PBE+D3(BJ) run on ZrSSe (P-6m2) (remark: without LO-TO splitting) finished: top optical phonon = 355 cm⁻¹